Simulation summary

PET-MAD-S 1.6 (machine-learned potential) gives MoPdZr₂ [P4/mmm] (same cell size and shape as Ta₂MoPd) (remark: without LO-TO splitting) a highest phonon wavenumber at q = 0 (without LO–TO splitting) of 251 cm⁻¹.

PBEsol predicts that aluminum monoxycarbide [R3̄m] has an electron effective mass of 0.28 m_e.

PET-OMat-S (machine-learned potential) gives Ga₃O₇V [R3m] (remark: without LO-TO splitting) a highest phonon wavenumber at q = 0 (without LO–TO splitting) of 961 cm⁻¹.

SevenNet-0 (machine-learned potential) predicts that Br₂ClHK₄ [P2/m] has a volume per atom of 33 Å^3/atom.

LDA gives Cs₃InO₆Tl₂ [C2/m] (remark: doubtful) a reciprocal of the direction-averaged inverse hole effective mass of 1.675 m_e.

HSE12s gives LiAgIn2Se4 [I-4] a volume per atom of 27 Å^3/atom.

r2SCAN gives BrIOSr₂ [Ima2] (biaxially strained by -1.5% in the (100) plane) (remark: without LO-TO splitting) a highest phonon wavenumber at q = 0 (without LO–TO splitting) of 464 cm⁻¹.

PBEsol predicts that yttrium orthoaluminate [Pmc2₁] has a static relative permittivity of 14. In experiments on YAlO3 (Pnma), the static permittivity is 16 (298 K).

PBEsol gives BaNi₂Si [R3̄m] a volume per atom of 19 Å^3/atom.

optPBE-vdW gives TaTiW₂ [Imm2] a D(E) averaged from about 0.2 eV below to about 0.2 eV above EF of 0.952 states/eV per atom and an avg. Fermi velocity vF of 4.082 10⁵ m/s.

HSE06 predicts that SrPbNb2O8 [C2/m] has a lowest optical phonon frequency at Γ (imaginary shown as negative) of 73.40 cm⁻¹.

optB88-vdW predicts that antiperovskite CSc₃Sn has a volume per atom of 19 Å^3/atom.

PBEsol predicts that Ga₆PSb₅ [P3m1] has a G_Hill of 31.84 GPa, a Young's modulus (Voigt–Reuss–Hill average) of 79.99 GPa, a c11 of 100.1 GPa, a c12 of 37.29 GPa, a c13 of 23.92 GPa and a c33 of 121.8 GPa.

PBEsol predicts that AlCo₃Ge₂ [P6/mmm] (remark: without LO-TO splitting) has a highest phonon wavenumber at q = 0 (without LO–TO splitting) of 350 cm⁻¹.

PBEsol gives Al₂AsGaIn₂N₄ [Imm2] (remark: without LO-TO splitting) a highest phonon wavenumber at q = 0 (without LO–TO splitting) of 667 cm⁻¹.

r2SCAN predicts that I₃K₂Rb [P3̄m1] has a reciprocal of the direction-averaged inverse hole effective mass of 1.149 m_e.

MS1 gives FeMnO₃ [R3] (remark: doubtful: it includes the strain energy of another functional's geometry) a ΔEf of -1.7 eV/atom.

SG4 gives AgPS [Pnma] (biaxially strained by +2.4% in the (001) plane) a volume per atom of 20 Å^3/atom.

mBEEF predicts that Be₆OS₅ [P31m] (biaxially strained by +1.6% in the (0001) plane) has a volume per atom of 13 Å^3/atom.

MACE-MPA-0 (machine-learned potential) predicts that AgAu₂Cu₉ [P3̄m1] (remark: without LO-TO splitting) has a highest phonon wavenumber at q = 0 (without LO–TO splitting) of 208 cm⁻¹.

r2SCAN predicts that lithium orthoniobate [I4̄2m] has a crystal density of 3.260 g/cm^3, an average distance from each atom to its closest neighbor of 1.900 Å, a unit-cell parameter a of 4.509 Å, a c-axis lattice parameter of 8.907 Å and an avg. NN distance at the Nb site (4 neighbors) of 1.854 Å.

r2SCAN gives Ga₂In₂S₅Se [C2] (uniaxially strained by -1.5% along [100]) a volume per atom of 21 Å^3/atom.

HSE06 gives NiAs-type scandium monotelluride (remark: without LO-TO splitting) a highest phonon wavenumber at q = 0 (without LO–TO splitting) of 215 cm⁻¹.

r2SCAN gives LuNiF6 [R-3] (remark: doubtful: the cell isn't fully relaxed) a ΔEf of -3.1 eV/atom.